formula & case & theory & remark & result \\
\hline
the reaction CH3C(CH3)NCH* → CH3C(CH2)NCH* + H* on Ni/Si-terminated NiSi(010) (axes b < a < c) & - & RPBE//rev-vdW-DF2 & not checked against measurements & reaction energy (each species adsorbed separately) -0.21 eV \\
aqueous-phase H$_{2}$O$_{2}$/NH$_{3}$ oxidation of the Si–Si bond in a SiHF$_{2}$-SiH$_{3}$ cluster representing silicon & nonconcerted oxidation, 3 additional explicit H₂O, 1 M preformed etchant complex & B3LYP-D4/C-PCM & this method missed its lab check & Gibbs energy rise at 25 °C (between the two points that set ωB97M-V's barrier) 20.7 kJ/mol \\
amorphous Ga-Zn oxide (Ga:Zn = 5:1) & O atom (bonded to 2 Ga and 1 Zn; 2.60 Å from the defect) at interstitial H (charge +1; as a hydroxyl; nearest metals Ga at 2.4 Å, Zn at 2.6 Å, Ga at 2.6 Å, Zn at 3.1 Å and Ga at 3.1 Å) & r²SCAN & such values missed their lab check; a learned potential made the glass; includes a lasting rearrangement of the glass & quadrupole coupling C_Q of ¹⁷O 4.71 MHz; field-gradient asymmetry η 0.36 \\
reaction Ir(cod)(Cp)* + O* → Ir(cyclo[CCHCHCHCH])(cod)* + OH* on Ir(100) & cod: 1,5-cyclooctadiene & r²SCAN+rVV10//rev-vdW-DF2 & the same calculation in rev-vdW-DF2 missed its lab check; a lower minimum lies just before the saddle & activation barrier from the separately adsorbed reactants 0.42 eV \\